At the HSE06 (partly with r2SCAN force constants) + T-matrix and Boltzmann transport level, In on C's site in 4H-SiC [P63mc] (4H polytype, hexagonal (h) C site, charge +1, 2 unpaired electrons, no free-carrier scattering, 1e20 defects/cm³) (remark: the same calculation in r2SCAN missed its lab check on dopants that give free carriers; the defect's scattering is probably a little low; leaves out scattering by the defect's spin or reorientation; from a small supercell, whose images affect the defect strongly) shows an average inverse phonon lifetime due to defects at 2 THz of 3.9 ns⁻¹, an average inverse phonon lifetime due to defects at 3 THz of 630 ns⁻¹, an average inverse phonon lifetime due to defects at 4 THz of 160 ns⁻¹, an average inverse phonon lifetime due to defects at 6 THz of 130 ns⁻¹, an average inverse phonon lifetime due to defects at 8 THz of 200 ns⁻¹ and an average inverse phonon lifetime due to defects at 12 THz of 150 ns⁻¹.